amorphous indium zinc oxide with an atomic In:Zn ratio of 1:3, O atom (bonded to 1 In and 3 Zn; 3.32 Å from the defect) at an O vacancy with one H 3.4 Å away (charge -1; as H on metal; the missing O was bonded to 3 In and 1 Zn; the metals nearest to the vacant site are In at 1.7 Å, Zn at 2.0 Å, Zn at 2.2 Å, Zn at 2.7 Å and Zn at 3.0 Å) | r²SCAN (remark: such values missed their lab check; a learned potential made the glass; it may ionize in a larger cell; metals trap two of the electrons, and in HSE06 such forms are almost never as stable as charge +1) | NQCC C_Q for ¹⁷O 3.14 MHz | η (EFG) 0.85
reaction Ir(hfac)(CO)2* → Ir(hfac)(CO)* + CO* on Ir(211) precovered with 7.7 CO per nm², 1.82 nm² cell, hfac: hexafluoroacetylacetonate | r²SCAN+rVV10//rev-vdW-DF2 (remark: the same calculation in rev-vdW-DF2 missed its lab check on clean surfaces' barriers; it may split as it lands) | activation barrier relative to the adsorbed reactant 0.17 eV
O vacancy near the interface of nitrided SiO2 on 4H-SiC(11-20), distance to interface 1 = 3.4 Å, in a-SiO2, Si coordination number 2 | HISS (remark: one site in one model; the same calculation in HSE06 missed its lab check) | effective correlation energy U_eff at charge state +1 -1.15 eV
the gas-phase oxidative addition Mo(EtCp)2 + HI → MoH(EtCp)2I | PBE0-D3(BJ)//ωB97X-D3(BJ) (remark: the same calculation in ωB97M-V missed its lab check on transition metals' reaction enthalpies) | molar reaction enthalpy Δ_rH at T = 298 K -196.3 kJ mol⁻¹
HfZrO4 (hafnium zirconium oxide) (Pc), La on the Zr site paired with an O-site vacancy, O site, 1 Hf + 2 Zr neighbours at a mean 2.11 Å, net moment 0 μB at charge -1 and 1 μB at charge -2 | HISS (remark: one charge is never the lowest (negative U); this method missed its lab check) | (1-/2-) thermodynamic transition level above the valence band edge 6.00 eV | (1-/2-) thermodynamic transition level below the conduction band edge 0.50 eV
low-density amorphous InGaZnO4 (4.75 g/cm³), Zn atom (neighbours O at 1.87, 1.95, 2.17 and 2.27 Å; nearest metal Ga at 3.14 Å; 3.82 Å from the defect) at an O vacancy (charge +2; the missing O was bonded to 3 In and 1 Ga; nearest metals In at 2.0 Å, In at 2.2 Å, Ga at 2.4 Å, In at 2.8 Å and Zn at 3.6 Å) | LAK ΔSCF on r²SCAN geometries (remark: not checked against measurements; a learned potential made the glass; includes a lasting rearrangement of the glass; without the cell's charged background, about 0.2 eV higher per unit of positive charge) | core-electron binding energy shift ΔCEBE of Zn 2p from the Zn mean in the defect-free film 0.17 eV
vacant Ga site near the interface of pseudomorphic Al0.25Ga0.75N on GaN(0001), 4.2 Å into the GaN from interface 2, the N face, (000-1), of GaN against Al0.25Ga0.75N, at a site bonded to 4 N, Fermi level at the VBM of GaN, against α-Ga | HISS (remark: one site in one model; the defect moves or rebonds away from this site; includes a wider rearrangement of the stack; a hybrid's energy for a metal is a doubtful reference; not checked against measurements) | defect formation energy in charge state +3 4.86 eV
gaseous AlOI, name: iodooxoaluminium | binary-encounter-Bethe (BEB) theory on G0W0 levels//ωB97X-D3(BJ) (remark: not checked against measurements) | total cross section for ionization by electron impact at 100 eV 9.25 Å² | total cross section for ionization by electron impact at 200 eV 7.04 Å² | total cross section for ionization by electron impact at 500 eV 4.01 Å² | total cross section for ionization by electron impact at 1000 eV 2.40 Å²